Computed values

S diffusion in fcc Ir along the Σ3 (111) symmetric tilt grain boundary with tilt axis [1-10] / RPBE (remark: the same calculation in r2SCAN missed its lab check; the defect probably lies lower away from the boundary) / segregation energy from the Ir lattice interior, most stable bulk site as reference (negative = stable segregation): -0.19 eV
Mo diffusion along the coincidence interface of Ir(111) with Ti-terminated TiN(111), matched at 16:13 surface cells, rotated by 13.9°, TiN strained by 0.8% and 0.8% / DFT (PBEsol) (remark: the same calculation in r2SCAN missed its lab check; an idealized interface; metastable, as the host can rebuild around the defect) / segregation energy from the Ir lattice interior, most stable bulk site as reference (negative = stable segregation): 0.17 eV